Computed values

Fe9Ga2Ge3Te8 in P-6m2 by DFT-r2SCAN -> density 6.35 g/cm3, energy relative to the most stable decomposition products 32 meV atom⁻¹, cohesion energy 3.66 eV per atom, density of states at the Fermi level 0.36 per eV per atom
NdRhGe3 in I4mm by DFT-r2SCAN -> shear modulus of elasticity 48 GPa, modulus of elasticity 124 GPa
Ba8Fe7GaSi4O28 in P1 by r2SCAN+U -> incompressibility 89 GPa
pyrochlore Lu2Mn2O7, temperature: 300 by Boltzmann equation in r2SCAN+U (remark: without scattering by spins) -> κ_l,avg at T = 300 K from r²SCAN+U 4.47 W m⁻¹ K⁻¹, lowest directional κ_L at 300 K (r2SCAN+U, phonon BTE) 4.47 W m⁻¹ K⁻¹, r2SCAN+U Boltzmann-transport phonon thermal conductivity anisotropy factor (highest/lowest direction) at T = 300 K 1.00
MgP4 in P21/c by DFT-r2SCAN -> magnetization M 0.00 μB/atom
TaO(AsO4) in C2 by DFT-r2SCAN -> hydrostatic piezoelectric coefficient d_h 17.0 pC/N, minimum principal strain per unit electric field along the polar axis -15.7 pC/N, largest shear piezoelectric strain constant 38.2 pC/N, maximum thickness-shear electromechanical coupling coefficient k² 23.6 %
GeVO4F in P21/m by DFT-r2SCAN -> r2SCAN high-frequency relative permittivity 3.86
ErHgTl in P63mc by DFT-r2SCAN -> shear modulus of elasticity 34 GPa, modulus of elasticity 87 GPa
GeSiB23As23 in Cm by r2SCAN+rVV10 -> density 5.16 g/cm3, cohesion energy 4.76 eV per atom
ScTi2Ru3 in P4/mmm, (101) surface by DFT-PBEsol -> work function 3.75 eV
Ba3Sc2IrO9 in P-3m1 by DFT-r2SCAN (remark: the magnetic order is undecided) -> largest site-resolved magnetic moment 1.09 μ_B, saturation magnetic polarisation J_s 0.00 T
Na2MoO4 in Fd-3m, temperature: 300, mass of: Na, mass: 107.9 by Boltzmann equation in PET-MAD, on a structure that the potential relaxed and DFT didn't, with Na's mass set to 107.9 -> coherence fraction κ_C/κ_L at 300 K (MLIP, BTE, one element's mass changed) 8.40 %, proportion of heat-carrying phonon scattering due to 4-phonon interactions at 300 K (Peierls-Boltzmann equation, machine-learning force field, one element assigned a different mass) 17.9 %, κ-weighted median phonon MFP at 300 K with mass substitution on one element (Boltzmann transport, ML force field) 15.1 nm, κ_L along a at 300 K (MLIP + BTE, one element's mass changed) 2.54 W m⁻¹ K⁻¹, lattice thermal conductivity along the b axis at 300 K from the Boltzmann transport equation using a machine-learning potential with the atomic mass of one element changed 2.54 W m⁻¹ K⁻¹, MLIP-based κ_ph parallel to c at 300 K from the Peierls–Boltzmann equation, with one element assigned a different atomic mass 2.54 W m⁻¹ K⁻¹